elementary step CF2O* + * → CF2* + O* on Rh(211) by optB88-vdW//rev-vdW-DF2 (remark: not checked against measurements) -> ΔE_rxn (species adsorbed separately) -0.23 eV
substitutional OH at the S site in a freestanding GaS monolayer by r2SCAN+rVV10 (remark: not checked against measurements) -> formation energy when neutral (from O2 gas, H2 gas and α-S) -0.22 eV
bare Ru(0001), reaction HfCl4 → HfCl3* + Cl* at a full inhibitor layer of acetylacetone (enol) (bound by Hacac → C5H7O2* + ½ H2; 2.5 per nm²), 1.57 nm² cell, gas at 10 Pa by transition-state theory on optB88-vdW//r2SCAN+rVV10 (remark: not checked against measurements; the inhibitors move aside, over an unknown barrier; with estimated vibrations) -> lg(k/s⁻¹) for the reaction starting from the adsorbed state, 250 °C 8.5
amorphous In-Ga mixed oxide with a molar In-to-Ga ratio of 1:1, In atom (neighbours O at 2.04, 2.05, 2.11 and 2.14 Å; nearest metal Ga at 3.35 Å; 4.82 Å from the defect) at an O vacancy (charge +1; the missing O was bonded to 3 Ga; nearest metals Ga at 1.9 Å, Ga at 2.1 Å, Ga at 2.3 Å, Ga at 3.3 Å and In at 3.4 Å) by HSE06 on r2SCAN geometries (remark: a learned potential made the glass; the structure isn't a minimum in HSE06; it may ionize in a larger cell; this form is never the stable one in HSE06) -> integrated s spin density within the atom's PAW sphere 0.004 electrons, p-electron spin moment of the atom within its PAW sphere 0.002 electrons, nd↑ − nd↓ in the atom's PAW sphere 0.001 electrons
a-InGaZnO4, one H2O molecule, guest stationary in the most stable position of one cell, its centre 2.01 Å from the nearest atom of the empty glass, nearest guest–host pair H–O at 1.46 Å by r2SCAN+rVV10 (remark: a learned potential made the glass; for the intact gas, which may also react with the glass) -> highest harmonic vibrational wavenumber of the guest in the rigid glass 2920 cm-1, rigid-host harmonic frequency ω of guest mode 2 (in descending order of frequency) 2630 cm-1, 3rd highest harmonic vibrational wavenumber of the guest in the rigid glass 1500 cm-1, harmonic vibrational frequency of the guest's 4th highest mode with the glass atoms frozen 1130 cm-1, harmonic vibrational frequency of the guest's 5th highest mode with the glass atoms frozen 980 cm-1, harmonic vibrational frequency of the guest's 6th highest mode with the glass atoms frozen 890 cm-1
pair of neutral Nb and Re atoms in vacuum, putative electronic ground state by scalar-relativistic r2SCAN -> E(HOMO) at a distance of 0.35 Å -5.31 eV, E(HOMO) at a distance of 0.4 Å -1.98 eV, E(HOMO) at a distance of 0.45 Å -2.64 eV, E(HOMO) at a distance of 0.5 Å -2.80 eV, E(HOMO) at a distance of 0.6 Å -2.68 eV, E(HOMO) at a distance of 0.7 Å -2.59 eV
gas-phase dissociation Si2H5(NiPr2) → SiH3SiH2N(CH(CH3)2)CHCH3 + CH3, parent molecule: (diisopropylamino)disilane by CCSD(T)//ωB97X-D3(BJ) (remark: not checked against measurements) -> bond cleavage energy at 0 K 3.41 eV
Mn-doped tetragonal (P42/nmc) Hf0.5Zr0.5O2 with Mn on 3.12% of cation sites and compensating vacancies on 1.56% of O sites, relaxed lattice parameters and positions (zero stress), one Zr16Hf15MnO63 SQS, no configurational averaging by HSE06 on r2SCAN+rVV10 geometries (remark: not checked against measurements) -> shift of the highest occupied level from its position in the polar Pca2_1 phase, using anion alignment -0.27 eV, conduction-band-minimum shift from the polar Pca21 phase's value, anion-aligned 0.43 eV
AlCl3 adsorbed on H-terminated diamond(111) (one H per surface C), not dissociated, surface concentration 1.14E14 cm-2 by HSE06-D3//r2SCAN+rVV10 (remark: not checked against measurements) -> adsorption energy with respect to 1/2 Al2Cl6(g) 0.17 eV
β-Si3N4 (space group P6_3/m), H interstitial defect, at the lowest point of the migration energy curve by GGA-PBEsol (remark: not checked against measurements) -> minimum principal component of the elastic dipole tensor, charge state -1, Fermi level at the valence band maximum (positive for expansion) 3.1 eV, median eigenvalue of Pij for q = -1 and EF = Ev (positive = lattice expansion) 4.4 eV, largest principal value of the elastic dipole tensor in charge state -1 with the Fermi level at the VBM (positive for lattice expansion) 11.5 eV
N1 Ta1 (space group P-6m2), WC-type crystal, [10-10] tensile test, cell otherwise free to relax by r²SCAN -> lateral strain ε_lat normal to the plane containing the load axis and [-12-10] at 15% longitudinal tensile strain -1.4 %, lateral strain ε_lat normal to the plane containing the load axis and [-12-10] at 17.5% longitudinal tensile strain -1.4 %, lateral strain ε_lat normal to the plane containing the load axis and [-12-10] at 20% longitudinal tensile strain -1.1 %, lateral strain ε_lat normal to the plane containing the load axis and [-12-10] at 22.5% longitudinal tensile strain -0.9 %
Pd2 Si1 (space group P-62m), freestanding 1.12-nm-thick (10-10)-oriented thin film, 14-atomic-layer slab, Pd-terminated on both sides, unrelaxed spacing of 0.34 Å to the subsurface Si layer by PBEsol + non-self-consistent spin-orbit coupling on rescaled r2SCAN geometries -> density of states at the Fermi level 0.237 states/(eV atom)
In-Ga-Zn oxide (amorphous, 4:1:1 metal atomic ratio), O atom (bonded to 2 In, 1 Ga and 1 Zn; 2.83 Å from the defect) at an O vacancy (charge 0; the missing O was bonded to 2 In and 2 Ga; nearest metals Ga at 1.5 Å, Ga at 1.7 Å, In at 2.3 Å, In at 2.4 Å and Ga at 3.4 Å) by r²SCAN (remark: such values missed their lab check; a learned potential made the glass; the structure isn't a minimum in HSE06) -> ¹⁷O C_Q -1.86 MHz, asymmetry ηQ of the quadrupole coupling tensor 0.32
outdiffusion of oxygen at the NiSi2(111) surface with Si termination, O_sub → O_ads at 2.0 atoms nm⁻², minimum-energy sites, subsurface site taken within the first 2.58 Å by r2SCAN+rVV10 on rescaled rev-vdW-DF2 geometries (remark: not checked against measurements) -> zero-point-exclusive overall barrier height 1.17 eV
F_O defect in a-In-Ga-Zn-O with a cation ratio of In:Ga:Zn = 2:1:3, at an O site originally bonded to In at 2.05 Å, Zn at 2.16 Å, In at 2.28 Å, In at 2.29 Å, Fermi level at the conduction band minimum, against ½F2 and ½O2 by HSE06 (relaxed in HSE06) (remark: a learned potential made the glass; not checked against measurements; one site in one model; the ion has left its site, so it's more like an interstitial near a neutral vacancy) -> formation energy at charge -1 1.20 eV
ordered Hf0.5Zr0.5O2 (space group Pc), C at the O position neighboring an O monovacancy, polar orthorhombic phase, Hf and Zr in alternate (001) planes, charge +3, spin 1/2, on the O site with 1 Hf and 2 Zr at a mean 2.11 Å and the O site with 2 Hf and 1 Zr at a mean 2.11 Å, about C1 symmetry, nucleus: Hf with 5 O at 2.05 to 2.11 Å and 1 C at 2.19 Å, 2.19 Å from the atom with the most spin by PBEsol on HSE06 geometries -> atomic spin population (Voronoi partitioning) 0.044 electrons
the gas-phase dissociative electron attachment e⁻ + CH3CF=CH2 → CH2CFCH2 + H⁻, parent molecule: 2-fluoropropene by PBE0-D3(BJ)//ωB97X-D3(BJ) (remark: not checked against measurements) -> 0 K thermochemical threshold energy 3.03 eV
unsupported (001) slab of rutile TiO2 (space group P42/mnm) containing 10 cation layers, +2% equibiaxial strain, adsorbate-free by r2SCAN+rVV10 (remark: not checked against measurements) -> xx component of the bulk stress tensor at equal strain (x along the 4.68 Å in-plane cell vector, positive for tension) 7.26 GPa, bulk stress σyy at the same strain (y in-plane and perpendicular to the 4.68 Å cell edge, tension positive) 7.26 GPa, magnitude of the in-plane shear stress along the 4.68 Å cell edge in the bulk crystal at the same strain 0.17 GPa, surface stress component parallel to the 4.68 Å lattice vector (positive = tensile) 0.44 N/m, surface stress perpendicular to the 4.68 Å cell edge (tensile positive) 0.43 N/m, unsigned shear surface stress along the cell's 4.68 Å side 0.01 N/m
zinc-blende SiC, Cu at the C position, net charge +3, off-centre Cu in the optimised geometry, akin to an interstitial with an adjacent vacancy by r2SCAN + T-matrix (remark: not checked against measurements; the defect's scattering is probably a little low; a weak resonance can come from the cell's size) -> phonon-scattering resonance frequency f_res 3.8 THz
rhodium interstitial in amorphous Ta50C25N25, largest-void insertion with ionic relaxation, mean of the per-site values by r²SCAN (remark: a learned potential made the glass) -> Bader charge of Rh at the saddle point of the lowest-barrier hop -0.51 e, volume enclosed by the zero-flux surfaces around Rh at the lowest-barrier hop's saddle point 17.3 Å³, magnetic moment of Rh at the saddle point of the lowest-barrier hop 0.0 μ_B, d_min(Rh–X), X = any atom, at the lowest-energy-barrier saddle point 2.09 Å
gas-phase reaction Ga(OtBu)3 → Ga(OH)(OtBu)2 + Me2C=CH2 by ωB97M-V//PBE0-D3(BJ) (remark: not checked against measurements) -> reaction enthalpy at 298 K 64.9 kJ/mol, Gibbs free energy of reaction at 298 K and 1 bar 5 kJ/mol, Gibbs free energy of reaction at 500 K and 1 bar -38 kJ/mol, Gibbs free energy of reaction at 700 K and 1 bar -81 kJ/mol
antipolar o-ZrO2 (Pbca) doped with 3.12 cat.% Gd and with F on 1.56% of the anion sites, relaxed lattice parameters and positions (zero stress), one Zr31GdO63F SQS, no configurational averaging by r2SCAN+rVV10 (remark: not checked against measurements) -> energy relative to the polar o-phase (Pca2_1) -12.5 meV per formula unit
amorphous Al2O3 with 7.2 OH per nm², reaction OH* + aniline → NHPh* + H2O, 1.11 nm² cell by optB88-vdW//r2SCAN+rVV10 (remark: not checked against measurements; one patch of a glass that a learned potential made; the slab has a lower form) -> ΔE, separated reactants → adsorbed products -0.40 eV, reaction energy to the fully separated products, referenced to the separated reactants 0.21 eV, ΔE_des (gaseous product) 0.60 eV
gas-phase reaction Bi(NEtMe)3 + H2O → Bi(NEtMe)2(OH) + HNEtMe by PBE0-D3(BJ) -> transition-state imaginary wavenumber (magnitude) 894 cm-1, O-H distance of the breaking bond at the TS 1.260 Å, Bi-N distance of the breaking bond at the TS 2.314 Å, N···H separation in the TS structure for the nascent bond 1.227 Å, Bi···O separation in the TS structure for the nascent bond 2.601 Å
tetragonal (P42/nmc) ZrO2 with Ge on 6.25% of the cation sites, clamped to the polar phase's (111) plane at +2% biaxial strain, in its own lowest orientation, one quasi-random Zr30Ge2O64 cell by r2SCAN+rVV10 (remark: the tetragonal cell is distorted, and is tetragonal only on average) -> average Bader charge of Ge 2.48 e, average Bader charge of Zr 2.69 e, average Bader charge of O -1.34 e
gas-phase reaction Cr(CO)5(PMe3) → Cr(CO)5 + PMe3 by PBE0-D3(BJ) -> Cr-P bond distance to the departing ligand in the reactant complex 2.339 Å, total Wiberg-Mayer bond order to the dissociating ligand 0.45, relaxed force constant of the cleaved bond, before cleavage 147 N/m, q_Bader(LG), reactant (LG = leaving group) 0.23 e, electronic bond dissociation energy without fragment relaxation 230 kJ/mol
In-Ga-Zn oxide (amorphous, 1:1:4 metal atomic ratio), O atom (bonded to 2 In and 2 Zn; 2.99 Å from the defect) at an O vacancy (charge +2; the missing O was bonded to 1 In, 1 Ga and 2 Zn; nearest metals Ga at 2.0 Å, Zn at 2.1 Å, Zn at 2.6 Å, In at 2.7 Å and Zn at 3.2 Å) by r²SCAN (remark: such values missed their lab check; a learned potential made the glass; includes a lasting rearrangement of the glass) -> ¹⁷O C_Q 3.97 MHz, asymmetry ηQ of the quadrupole coupling tensor 0.32
anatase cell of 8 TiO2 units with 2 Sc and 2 Sb occupying Ti positions, lowest-energy arrangement identified, zero stress, space group P2221, ideal anatase setting with a ≤ b, monodomain, clamped (constant-strain) response at 0 K by r2SCAN+rVV10 with PBEsol's Born charges and ε∞ (remark: this method missed its lab check) -> effective k value along b over ±1 MV/cm 19.8, field-induced polarization along b at 1 MV/cm 1.66 μC/cm², volumetric capacitive energy density at 1 MV cm⁻¹ along b 0.83 J/cm³
In-Ga-Zn oxide (amorphous, 1:3:2 metal atomic ratio), Ga atom (bonded to 5 O; 3.05 Å from the defect) at interstitial H (charge -1; as a hydroxyl; nearest metals Zn at 2.4 Å, In at 2.7 Å, In at 2.8 Å, Ga at 2.8 Å and Ga at 3.0 Å) by r²SCAN (remark: not checked against measurements; a learned potential made the glass; it may ionize in a larger cell; metals trap two of the electrons, and in HSE06 such forms are almost never as stable as charge +1; without the cell's charged background, about 0.2 eV higher per unit of positive charge; with the core hole its sign may differ) -> initial-state Ga 1s core-level binding energy shift relative to the Ga average in the defect-free film -0.19 eV, Ga 1s BE shift (initial state only, same atom, defective minus pristine) 0.01 eV
H2S on the (101) surface of α-cristobalite SiO2 carrying 4.9 NH2 groups per nm², not dissociated, surface concentration 0.61E14 cm-2 by r2SCAN+rVV10 (remark: not checked against measurements; the surface is metastable, as it has a lower form) -> adsorption energy (negative if bound) -0.46 eV
R3m-structured InGaZnO4 with 7.7×10²⁰ Nb atoms per cubic centimeter in place of 6.25% of its Zn atoms, crystalline, separate Ga and Zn layers, periodic dopants (q = 0), undoped r2SCAN cell, w/o SOC by TASK on r2SCAN geometries (remark: not checked against measurements) -> calculated energy gap of the pure host crystal 2.672 eV
e + ReO2H → H + ReO2+ + 2e (dissociative ionization, gas phase) by B2GP-PLYP-D3(BJ)//ωB97X-D3(BJ) (remark: not checked against measurements; a ground state's spin is unsure) -> 0 K thermochemical threshold energy 12.22 eV